{"compound": "amorphous phase of In-Ga-Zn-O with 10:1:1 cation stoichiometry", "system": "O atom (of a hydroxyl; neighbours Zn at 2.13 Å (which has 5 O), In at 2.20 Å (6 O), In at 2.28 Å (5 O); H at 1.003 Å; 1.0 Å from the defect) at interstitial H (charge +1; as a hydroxyl; nearest metals Zn at 2.4 Å, In at 2.6 Å, Ga at 2.6 Å, In at 2.7 Å and In at 2.8 Å), 1 eV broadening, energy scale calibrated to ZnO's measured peak", "method": "r2SCAN with a full core hole", "remark": "not checked against measurements; a learned potential made the glass", "peak absorption cross section at the oxygen K edge (1st peak out of 2) [Mb]": 0.91, "O K-edge XANES peak height (absolute cross section, 2nd of 2 peaks) [Mb]": 1.51}